HfZrSe3Te [P3m1]
functional: r²SCAN+D3(BJ)
remark: without LO-TO splitting
highest zone-center phonon frequency: 253 cm⁻¹

Ta3W5 [Cmmm]
functional: HISS
volume: 16.4 Å³ per atom

Bi3AsS3Te3 [Pm], using the Bi3SbS3Te3 cell parameters
functional: PBEsol0
theoretical band gap: 1.21 eV

B2 TiCo
functional: r2SCAN
volume: 13.3 Å³ per atom

HfZrN2O [I4mm], uniaxial strain ε = +0.5% along [110]
functional: r2SCAN
energy relative to the unstrained cell: 0.301 meV/atom
uniaxial stress, positive in tension: 1.214 GPa

MgHg2Te3 [Imm2]
functional: OFR2
theoretical smallest direct gap: 0.423 eV

Ga3AlP4 [P3m1]
functional: GFN1-xTB (tight binding)
volume: 22.2 Å³ per atom

AlB2PAs2 [Imm2], uniaxial strain ε = +1% along [010]
functional: r2SCAN
energy relative to the unstrained cell: 1.101 meV/atom
uniaxial stress, positive in tension: 2.268 GPa